Computed values

osmium diphosphide [Immm] by r2SCAN meta-GGA → average DOS within approximately ±0.4 eV of the Fermi level 0.425 states/eV per atom, direction-averaged Drude plasma frequency 7.039 eV, orientation-averaged ρλ product 9.480 10⁻¹⁶ Ω m²
hcp Ru [P63/mmc], at 1.5 GPa by GGA-PBEsol → relative change in volume ΔV/V0 -0.426 %